Calculated properties

## hydroxylated bixbyite Y2O3(111) surface with 3.1 bridging OH groups per nm², Cl atom (bonded to 3 Y of the surface) of reacted HfCl4 (split into Cl3Hf (on O and Y) and Cl (on Y)), 0.52 nm⁻² coverage
r2SCAN+rVV10 results
remark: other products may be lower
shortest Cl–Y bond length to the surface: 2.92 angstrom
longest Cl–Y bond length to the surface: 3.04 angstrom
z coordinate relative to the highest non-hydrogen atom of the slab without adsorbate: 0.4 angstrom